{"formula": "Ge3TeSe2", "sg": "P3m1", "case": "Co on Ge's site, site 1b at 1/3 2/3 0.32", "xc": "r2SCAN+rVV10 with HSE06 band edges", "unpaired electrons (charge 0)": 3, "unpaired electrons (charge -1)": 2}
{"formula": "tetragonal MgHgSn2As4 (magnesium mercury tin arsenide)", "sg": "I-4", "case": "C-for-As substitution (C_As)", "xc": "r2SCAN+rVV10 with HSE06 band edges", "transition level above valence band (0/-1) [eV]": 0.01, "transition level below conduction band (0/-1) [eV]": 0.44}
{"formula": "tetragonal VO(PO4)", "sg": "P4/n", "case": "O self-interstitial (O_i)", "xc": "r2SCAN+rVV10 with HSE06 band edges", "remark": "further charges may be stable", "unpaired electrons (charge +2)": 2, "unpaired electrons (charge 0)": 0.00}
{"formula": "HfZrO4", "sg": "Pc", "case": "Mg on Hf's site next to Y on Zr's site, an ordered alloy", "xc": "PBE0", "remark": "the host may rearrange around Mg_Hf–Y_Zr(+1); the host may rearrange around Mg_Hf–Y_Zr(0)", "transition level above valence band (+1/0) [eV]": 1.00}
{"formula": "monoclinic Y2PdAu intermetallic", "sg": "P2_1/m", "case": "(10-1)-oriented surface, Pd termination above Y", "xc": "r2SCAN meta-GGA", "outer atoms move out from slab middle (Pd) [Å]": -0.36}
{"formula": "cubic RuSe2", "case": "S-for-Se substitution (S_Se), growth conditions giving the lowest defect formation energy", "xc": "r2SCAN with HSE06 band edges", "formation energy with Fermi level in mid gap [eV]": 0.21}
{"formula": "tetradymite (Bi2Te2S)", "sg": "R-3m", "case": "neutral Bi vacancy (V_Bi), in the bismuth-rich limit", "xc": "r2SCAN+rVV10", "remark": "ends as Te on Bi's site beside a vacancy of Te", "defect formation energy [eV]": 2.33}
{"formula": "tetragonal La2MoO6 (lanthanum molybdenum oxide)", "sg": "I4_1/acd", "case": "(116)-oriented surface, O termination above 2 O", "xc": "r2SCAN meta-GGA", "outer atoms move out from slab middle (O) [Å]": -0.27}
{"formula": "triclinic K3AlP2 (potassium aluminum phosphide)", "sg": "P-1", "case": "P self-interstitial (P_i)", "xc": "r2SCAN+rVV10 with HSE06 band edges", "remark": "further charges may be stable", "unpaired electrons (charge 0)": 1, "unpaired electrons (charge -1)": 0.00}
{"formula": "LiNbO3-type MgTiO3", "case": "(11-20)-oriented surface, O termination above O and O, from the bulk band edges", "xc": "r2SCAN meta-GGA", "ionization potential [eV]": 7.39}
{"formula": "rhombohedral RbDyO2 (rubidium dysprosium oxide)", "sg": "R-3m", "case": "Rb vacancy (V_Rb)", "xc": "r2SCAN with HSE06 band edges", "remark": "further charges may be stable", "emission width at 300 K (electron capture at charge 0) [eV]": 0.57}
{"formula": "hexagonal Zr5Al4 intermetallic", "sg": "P6_3/mcm", "case": "(10-10)-oriented surface, Al termination above Zr", "xc": "r2SCAN meta-GGA", "outer atoms move out from slab middle (Al) [Å]": -0.06}